DFT results

compound	system	theory	remark	result
α-cristobalite SiO2(101) surface with 4.9 single silanol groups per nm²	C atom (in CHFeO2; bonded to H and 2 O) of the adsorbed product of the step O-Fe(C5H5)* + HCOOH → O-Fe(O2CH)* + CpH (earlier: FeCp2 binds at O-H and loses Cp as CpH), adsorbate coverage of 0.61 per nm²	r2SCAN ΔSCF on r2SCAN+rVV10 geometries	its lab check passed, but had no case like this; the product may have lower forms; less sure, as electrons probably drifted into a level that the hole pulls down	C 1s binding energy (referenced to the vacuum level of the adsorbate-free surface, calibrated to one measured line) 294.18 eV
hydroxylated m-HfO2(001) with 7.6 bridging OH/nm²	band of the bend of OH bonded to two Hf (the 2nd highest in wavenumber of 3 such; 3 modes per cell) at the reacting site before the step O-H* + MoO2Cl2 → O-MoO2Cl* + HCl, A_cell = 1.1 nm²	GGA-PBEsol	such values missed their lab check in r2SCAN+rVV10	intensity-weighted band center in the harmonic approximation 663 1/cm